{"compound": "monoclinic magnesium bismuth oxide (MgBi2O6)", "space_group": "C2/m", "method": "SevenNet-l3i5 (machine-learned potential)", "minimum optical phonon frequency ω_min at the Γ point (imaginary modes negative) [1/cm]": -143.4}
{"compound": "tetragonal zirconium lead oxide (ZrPbO4)", "space_group": "I4_1md", "method": "DFT (PBEsol)", "C13 [GPa]": 140.5, "C33 [GPa]": 321.8, "C44 [GPa]": 66.21, "Poisson's ratio (Voigt–Reuss–Hill average)": 0.327, "longitudinal sound speed in the polycrystalline material [km/s]": 5.897, "transverse sound velocity vt of the polycrystalline aggregate [km/s]": 2.989}
{"compound": "trigonal cadmium mercury zinc selenide (Cd4HgZnSe6)", "space_group": "P3m1", "method": "DFT (PBEsol)", "minimum optical phonon frequency ω_min at the Γ point (imaginary modes negative) [1/cm]": 18.14}
{"compound": "monoclinic thallium indium iodide (Tl3In2I5)", "space_group": "C2/m", "method": "HSE06 hybrid DFT", "calculated minimum direct energy gap [eV]": 2.317}
{"compound": "orthorhombic cadmium lead telluride (Cd3PbTe4)", "space_group": "Pmm2", "system": "with the lattice vectors of Cd3HgTe4", "method": "DD-RSH-CAM", "calculated bandgap energy [eV]": 1.81}
{"compound": "Ag2Te2Se", "space_group": "C2/m", "method": "DFT (PBEsol)", "bulk modulus K [GPa]": 62}
{"compound": "Hf2Zr4B3C", "space_group": "C2", "method": "r²SCAN+SOC", "density of states N(E) averaged over approximately EF ± 0.2 eV [states/eV per atom]": 0.506}
{"compound": "tetragonal lanthanum platinum germanide (LaPtGe3)", "space_group": "I4mm", "method": "HSE12s", "remark": "without LO-TO splitting", "maximum zone-center phonon frequency (no LO-TO splitting) [1/cm]": 244}
{"compound": "trigonal indium aluminum nitride (InAlN2)", "space_group": "P3m1", "system": "-1.6% [1-100] uniaxial strain", "lab value": "Al0.5In0.5N (alloy, wurtzite, P63mc): optical gap = 2.56 eV (film, sputtered on sapphire, degenerate n-type 10^20-10^21 cm-3, Burstein-Moss shifted)", "method": "r2SCAN meta-GGA", "calculated minimum direct energy gap [eV]": 1.305}
{"compound": "ZrTaSi", "space_group": "P-62m", "method": "HSE12s", "calculated bandgap energy [eV]": 0.00}
{"compound": "rhombohedral SbCrF6", "space_group": "R-3", "method": "DFT (PBEsol)", "Voigt–Reuss–Hill shear modulus [GPa]": 19.24, "E_VRH [GPa]": 38.24, "C11 [GPa]": 34.05, "C12 [GPa]": -14.47, "C13 [GPa]": 13.00, "C33 [GPa]": 50.08}
{"compound": "monoclinic scandium aluminum nitride (ScAlN2)", "space_group": "C2/m", "method": "r2SCAN meta-GGA", "calculated bandgap energy [eV]": 1.18}